Simulation summary

## Sr3Mg4Y in P4/mmm
r2SCAN results
ΔH_f: -0.1 eV per atom

## CaLaCu2Si4 in Amm2
r²SCAN+rVV10 results
ΔH_f: -0.5 eV per atom

## Ag3VSSe3 in R3m
MS2 results
remark: doubtful: it includes the strain energy of another functional's geometry
ΔH_f: -0.3 eV per atom

## Pb5Sn2Se7 in Immm
PBEsol results
ΔH_f: -0.5 eV per atom

## Ce4Pt3AuIn2 in Amm2
r2SCAN results
ΔH_f: -1.0 eV per atom

## Ni2Te in P63/mmc
PBEsol results
ΔH_f: 0.0 eV per atom

## AgH4WNSe4 in I-4
rev-vdW-DF2 results
ΔH_f: -0.3 eV per atom

## LaScAl2O6 in P4/mmm
PBEsol results
ΔH_f: -3.1 eV per atom

## PtCu4Ni2 in P-1
SCAN+rVV10 results
remark: doubtful: it includes the strain energy of another functional's geometry
ΔH_f: 0.0 eV per atom

## CoFe3 in R-3m
PBEsol results
ΔH_f: 0.0 eV per atom

## SrRuSe3 in Pnma
vdW-DF-cx results
remark: doubtful: it includes the strain energy of another functional's geometry
ΔH_f: -0.8 eV per atom

## Mg3ZnCd2S4Se2 in P1
AM05 results
remark: doubtful: it includes the strain energy of another functional's geometry
ΔH_f: -1.0 eV per atom